Calculated properties

r²SCAN gives a V<sub>2</sub>C(111) slab (space group Pbcn) a work function φ of 3.58 eV.
r²SCAN predicts that Ce<sub>3</sub>Pd<sub>4</sub>Si<sub>4</sub> (space group Immm) has a net spin moment of 0.00 μB per atom.
r²SCAN gives W<sub>11</sub>Mo<sub>5</sub> (space group Pm) a G of 152 GPa and a Young's modulus of 391 GPa.
DD-r2SCANH predicts that RbErTe<sub>2</sub> (space group R-3m) (remark: 4f levels left out) has a calculated bandgap of 2.46 eV.